DFT results

crystal; symmetry; system; functional; result
BeAlAsTe; R3m; bands: hse06, direction: fastest, kelvin: 300, field: 100, length: 50; ensemble Monte Carlo (on r2SCAN's valleys corrected by HSE06); "peak electron drift velocity 1.16 10⁷ cm/s; field E at which electron vd reaches 90% of v_max 80 kV/cm; percentage fall in electron velocity from its maximum on doubling the field 10 %; electron drift velocity at 100 kV/cm 1.11 10⁷ cm/s; mean electron energy ⟨E⟩ (F = 100 kV/cm) 0.116 eV; electron v_avg from x = 0 to 50 nm under an applied field of 100 kV/cm 1.13 10⁷ cm/s"
Li2Cd3GeTe3SeS2; P1; bands: hse06, direction: fastest, kelvin: 300, field: 100, length: 50; ensemble Monte Carlo (on r2SCAN's valleys corrected by HSE06); "peak electron drift velocity 0.99 10⁷ cm/s; field E at which electron vd reaches 90% of v_max 91 kV/cm; percentage fall in electron velocity from its maximum on doubling the field 13 %; electron drift velocity at 100 kV/cm 0.93 10⁷ cm/s; mean electron energy ⟨E⟩ (F = 100 kV/cm) 0.118 eV; electron v_avg from x = 0 to 50 nm under an applied field of 100 kV/cm 0.94 10⁷ cm/s"
CdI; P-3m1; bands: hse06, direction: fastest, kelvin: 300, field: 100, length: 50; ensemble Monte Carlo (on r2SCAN's valleys corrected by HSE06); "peak electron drift velocity 0.52 10⁷ cm/s; field E at which electron vd reaches 90% of v_max 27 kV/cm; electric field at peak electron drift velocity 37 kV/cm; percentage fall in electron velocity from its maximum on doubling the field 21 %; electron drift velocity at 100 kV/cm 0.37 10⁷ cm/s; mean electron energy ⟨E⟩ (F = 100 kV/cm) 0.381 eV"